IGZO (InGaZnO₄) (space group P2/m, monoclinic), (Oᵢ + Sn_Ga) complex, Ga and Zn ordered in rows, charge 0, spin 1/2, about C1 symmetry, nucleus: In with 6 O at 2.14 to 2.22 Å, 4.04 Å from the atom with the most spin by DD-PBE0 on HSE06 geometries (remark: this charge is never the stable one) -> quadrupole coupling eQVzz/h of ¹¹⁵In 161 MHz, net spin on the atom (in its Voronoi cell) 0.001 electrons
intermediate in the aqueous oxidation of the Si-Si bond of Si(SiH3)(SnH3)(OH)-SiH3 (a cluster model of SiGeSn) by HO2⁻, 3 further explicit waters, etchant at 1 mol/L, multistep oxidation; at this point: with the bond whole by ωB97M-V/SMD//B3LYP-D4 -> Si-Si Wiberg bond order (bond to the leaving group) 0.93, intrinsic atomic orbital charge on the central Si 0.41 e, intrinsic atomic orbital charge on the leaving Si 0.48 e